## PuK3Br6 in R-3
r2SCAN+U results
E_form: -2.00 eV/atom

## CsNiMnCl6 in C2
r2SCAN+U+rVV10 results
E_form: -1.41 eV/atom

## Ce2U2O7 in Fd-3m
r2SCAN+U results
E_form: -3.70 eV/atom

## Ac6CdGe2S14 in P3
r2SCAN+rVV10 results
E_form: -1.93 eV/atom

## Mn2Li14Se9 in P-3
r2SCAN results
E_form: -1.34 eV/atom

## YBaTe2 in R-3m
r2SCAN+rVV10 results
E_form: -1.82 eV/atom

## ScY2Te2 in P4/mbm
r2SCAN+rVV10 results
E_form: -1.15 eV/atom

## ZnAg3Y2 in Fmmm
r2SCAN results
E_form: -0.30 eV/atom